First-principles data

Task: estimate the optB86b-vdW result for S substituting for P in HfFeP (space group Pnma) (1 in 8).
Answer: density of states within about 0.4 eV of the Fermi level 0.666 states/eV per atom